K2CuP (Cmcm); r²SCAN+rVV10; gap slope with pressure -13.0 meV/GPa; computed gap slope with log volume 0.36 eV; computed least direct gap slope with log volume 0.89 eV; hydrostatic bulk modulus 27.4 GPa
Sr3LaCu4O8 (Pmc2_1); r²SCAN+U; nearest neighbours (Cu–O) 1.80 Å; nearest neighbours (La–O) 2.47 Å; nearest neighbours (Sr–O) 2.58 Å
Ce3NiPt2Pb2Sn (Amm2); DFT-r2SCAN; states at Fermi level with spin-orbit coupling 0.55 per eV per atom
K3EuV2O8 (P2_1/m); DFT-r2SCAN; energy above hull 0.0 meV/atom; cohesive energy 5.31 eV/atom; density 3.79 g/cm³